First-principles data

Calculations on ZnCd2STe2 (Imm2, no. 44) (-2% biaxial strain in the (001) plane) with LDA yield an elastic strain energy of 4.169 meV atom⁻¹ and an average in-plane normal stress (+ tensile, − compressive) of -1.183 GPa.

With PBEsol, we obtain for vacancy-ordered double perovskite HfCs2I6 (+2% biaxial strain in the (110) plane) an elastic strain energy of 2.212 meV atom⁻¹ and an average in-plane normal stress (+ tensile, − compressive) of 0.396 GPa.

With PET-OMat-S (machine-learned potential), we obtain for GePbCSn (P3m1, no. 156) (+3% biaxial strain in the (0001) plane) an elastic strain energy of 15.08 meV atom⁻¹ and an average in-plane normal stress (+ tensile, − compressive) of 3.204 GPa.

With PBE+D3(BJ), we obtain for Sn2TiS3Se3 (P3m1, no. 156) (-0.8% uniaxial strain along [1-100]) (remark: doubtful: the cells may differ in a second way, such as a distortion that only some of them made, so their differences needn't come from the stated change) an elastic strain energy of 0.381 meV atom⁻¹.

Calculations on 4H-SiC (P63mc, no. 186) (+1% uniaxial strain along [0001]) with PBE+D3(BJ) yield an elastic strain energy of 1.691 meV atom⁻¹ and a uniaxial stress (tension positive) of 5.341 GPa.

With rigid-ion Morse (force field), we obtain for pyrophanite (TiMnO3) (R-3, no. 148) (+2% uniaxial strain along [0001], other dimensions held) an elastic strain energy of 3.099 meV atom⁻¹ and a uniaxial stress (tension positive) of 4.380 GPa.

Calculations on Y2La4O9 (R3, no. 146) (+0.5% biaxial strain in the (0001) plane) with MACE-MPA-0 (machine-learned potential) yield an elastic strain energy of 0.544 meV atom⁻¹ and an average in-plane normal stress (+ tensile, − compressive) of 1.102 GPa.

With PBE, we obtain for zinc-blende Si0.5Ge0.5 (F-43m, no. 216) (-0.5% biaxial strain in the (001) plane) an elastic strain energy of 0.498 meV atom⁻¹ and an average in-plane normal stress (+ tensile, − compressive) of -0.730 GPa.